First-principles data

With DFT (PBEsol), we obtain for the C adatom on the (111) surface of Ir [#225] (stepped (332) slab, no reconstruction, step type: B (close-packed, triangular microfacet), terrace width: 12.5 Å, coverage: 1 C per 8.1 Å of step, site: fcc hollow at step, Ir coordination: 2 edge + 1 terrace) (remark: not checked against measurements; on a coarse k-mesh; may be a saddle) an energy above its best site at the step of 0.26 eV.